Computed values

crystal	space group	functional	remark	energy difference ΔE with respect to the wurtzite phase [meV per atom]
zinc-blende GaN	F-43m, no. 216	GGA-PBEsol	doubtful: it includes the strain energy of another functional's geometry	6.03
InN	F-43m, no. 216	LAK	-	15.27
ZB InAs	-	GGA-PBEsol	doubtful: it includes the strain energy of another functional's geometry	-8.47
BN	Fm-3m	MS2	-	1857